First-principles data

At the DFT (r2SCAN) level, Ga2Ge3InLa3Y3 (space group C2) shows an average distance d_avg from Ga to the 2 nearest atoms of 2.648 angstrom and an average distance d_avg from In to the 2 nearest atoms of 2.779 angstrom.
At the DFT (r2SCAN) level, AlCa3Ga2La3Si3 (space group C2) shows an average distance d_avg from Ga to the 2 nearest atoms of 2.571 angstrom and an average distance d_avg from Al to the 2 nearest atoms of 2.557 angstrom.